First-principles data

Formula  Case  Method  Remark  Result
hydroxylated α-Al2O3(0001) termination with 15.3 μ-OH/nm²  C atom (in a molecule with no bond to the surface; bonded to 3 H and N; one of 4 alike) of intact adsorbed Mo(NtBu)2(NMe2)2, areal coverage of 0.73 per square nanometer  r2SCAN ΔSCF on r2SCAN+rVV10 geometries  its lab check passed, but had no case like this  C 1s core-level binding energy (CLBE, from the surface's pre-adsorption vacuum level, aligned to one measured peak) 289.89 eV
Cl–Si(100)(2×1) with one Si–Cl bond per dimer atom  C atom (in C13H17HfO; bonded to H, 2 C and Hf; one of 8 alike) of reacted Hf(MeCp)2Me(OMe) (split into C13H17ClHfO (with Cl from the slab, with no bond to the surface) and CH3 (on Si)), areal coverage of 0.42 per square nanometer  r2SCAN ΔSCF on r2SCAN+rVV10 geometries  its lab check passed, but had no case like this; other products may be lower  C 1s core-level binding energy (CLBE, from the surface's pre-adsorption vacuum level, aligned to one measured peak) 289.35 eV
bare hexagonal La2O3(0001)  C atom (in C4F3; bonded to C and F, and to O of the surface; C-C 1.34 Å, C-F 1.36 Å, C-surface O 1.26 Å) of reacted hexafluorobutadiene (split into 3 × F (on La) and C4F3 (on La and O)), coverage 0.83 per nm²  HSE06 ΔSCF on r2SCAN+rVV10 geometries  its lab check passed, but had no case like this; other products may be lower; a little less sure, as it converged slowly  C 1s core-level binding energy (CLBE, from the surface's pre-adsorption vacuum level, aligned to one measured peak) 294.09 eV
GaN(0001) slab with a mixed top termination of 75% Ga–OH and 25% Ga–H2O  C atom (in C5HF6O2, which has no bond to the surface; bonded to 3 F and C; one of 2 alike) of reacted hexafluoroacetylacetone (enol) (split into C5HF6O2 (with no bond to the surface) and H (on O)), areal coverage of 0.95 per square nanometer  r2SCAN ΔSCF on r2SCAN+rVV10 geometries  its lab check passed, but had no case like this; the slab has an unscreened polarization field; the surface is metastable, as it has a lower form; the slab's own field lowers the top's lines by roughly 0.2 eV against the substrate's; other products may be lower  C 1s core-level binding energy (CLBE, from the surface's pre-adsorption vacuum level, aligned to one measured peak) 297.03 eV
bare TiN (100) substrate  C atom (in C4H12NSi; bonded to 2 H, N and C; one of 2 alike) of the adsorbed product of the step SiH2(NEt2)2 → SiH2(NEt2)* + NEt2*, areal coverage of 0.86 per square nanometer  RPBE ΔSCF on r2SCAN+rVV10 geometries  its lab check passed, but had no case like this; the program warned about the relaxation's electronic state; the product may have lower forms; the hole is probably overscreened in this small cell  C 1s BE (vs. EF, one-point calibration to experiment) 287.01 eV
clean (110) surface of molybdenum  C atom (bonded to H, 2 C and Ru, and to Mo of the surface) of intact adsorbed (2,4-dimethylpentadienyl)(ethylcyclopentadienyl)ruthenium, areal coverage of 0.89 per square nanometer  RPBE ΔSCF on r2SCAN+rVV10 geometries  its lab check passed, but had no case like this; partly dissociated, with a bond stretched by over 18%  C 1s BE (vs. EF, one-point calibration to experiment) 284.79 eV
hydroxylated monoclinic HfO2(001) surface (7.6 bridging OH/nm²)  C atom (in C4HF6; bonded to H, F and 2 C) of reacted hexafluorobutadiene (turned into C4HF6 (with H from the slab, on Hf and O)), areal coverage of 0.95 per square nanometer  HSE06 ΔSCF on r2SCAN+rVV10 geometries  its lab check passed, but had no case like this; other products may be lower  C 1s core-level binding energy (CLBE, from the surface's pre-adsorption vacuum level, aligned to one measured peak) 293.20 eV
hydroxylated SnO2(110) surface of rutile carrying 4.7 terminal plus 4.7 bridging OH per nm²  C atom (in C2H5Zn; bonded to 3 H and C) of the adsorbed product of the step O-H* + ZnEt2 → O-ZnEt* + C2H6, areal coverage of 0.78 per square nanometer  PBEsol ΔSCF on r2SCAN+rVV10 geometries  its lab check passed, but had no case like this; the product may have lower forms  C 1s core-level binding energy (CLBE, from the surface's pre-adsorption vacuum level, aligned to one measured peak) 289.47 eV